Calculated properties

compound & symmetry & case & method & remark & result \\
\hline
TiIr2In & I4/mmm & on the lattice of HfIr2In & DFT (r2SCAN) & doubtful & directionally averaged bare plasma frequency 4.688 eV; Drude ħω_p (ab-plane component) 2.037 eV; (ρλ)_avg over directions 16.01 10⁻¹⁶ Ω m²; basal-plane resistivity scaling figure of merit (ρ0λ) 77.25 10⁻¹⁶ Ω m² \\
CuHg2InTeS3 & P1 & - & HISS+SOC & - & calculated band gap 1.05 eV \\
TiCuAl & P4/nmm & lattice fixed to that of VCuAl & DFT (r2SCAN) & - & average nearest-neighbour interatomic distance 2.530 Å; ⟨dNN⟩ (Ti site, 14-fold coordination) 2.829 Å \\
Co3Si & Pm-3m & +1.5% biaxial strain in the (111) plane & hybrid DFT (HSE06) & - & near-Fermi-level density of states (DOS, window half-width ≈ 0.2 eV) 0.273 states/eV per atom; spin polarisation near the Fermi level -3.93 %; largest local magnetic moment (spin contribution) 1.772 μB; energy relative to the unstrained structure 6.033 meV per atom; average in-plane stress (tensile positive) 5.343 GPa \\